r2SCAN meta-GGA run on GaRb₂S₄Tl (I4̄2m) finished: density = 4.41 g/cm³, energy above competing phases = 47 meV/atom, cohesive energy = 3.26 eV/atom
r2SCAN meta-GGA run on N₅NbWZr (P1̄) finished: density = 6.78 g/cm³, cohesive energy = 6.48 eV/atom